Computed values

According to PBEsol on HSE06 geometries, a Cu-on-Ti substitution in anatase titania [I4₁/amd, tetragonal] (charge +2, spin 5/2, about Cs symmetry, nucleus: Ti with 6 O at 1.83 to 2.32 Å, 3.33 Å from the atom with the most spin) (remark: hardly checked against measurements for such a metal; a lower, rearranged state exists) has an isotropic part of the ⁴⁷Ti hyperfine tensor of 1.14 MHz and an A_dip(⁴⁷Ti) (A∥ = A_iso + 2A_dip) of 0.05 MHz.